C substituting for N (site 1 of 4) in Hf5Zr3N8 in P2/m (12.5% C) was studied in r2SCAN, where its average DOS within approximately ±0.4 eV of the Fermi level equals 0.265 states/eV per atom.

Within TASK, Ca3Ag2Zn2P4 in P-3m1 is found to have an average DOS within approximately ±0.4 eV of the Fermi level of 0.030 states/eV per atom.

Within PBEsol, GaPd2S3 in Cm is found to have an average DOS within approximately ±0.4 eV of the Fermi level of 0.340 states/eV per atom.

Within r²SCAN-L, Hg replacing In (Hg(In)) in damiaoite (In2Pt) (sublattice concentration 1/16) is found to have an average DOS within approximately ±0.4 eV of the Fermi level of 0.403 states/eV per atom.

Cd substituting for Pd in Pd3In in Pm-3m (1 in 24) was studied in r2SCAN, where its average DOS within approximately ±0.4 eV of the Fermi level equals 0.581 states/eV per atom.

AlBiS2 in C2/m was studied in r2SCAN (remark: doubtful), where its average DOS within approximately ±0.4 eV of the Fermi level equals 0.127 states/eV per atom.

Cd replacing Mo (Cd(Mo)) in MoNTa in P4/nmm (sublattice concentration 1/8) was studied in mBEEF, where its average DOS within approximately ±0.4 eV of the Fermi level equals 0.356 states/eV per atom.

A neutral missing O atom (V(O)) in IrOTi3 in I4/mcm (30 atoms/cell) was studied in r2SCAN, where its average DOS within approximately ±0.4 eV of the Fermi level equals 0.747 states/eV per atom.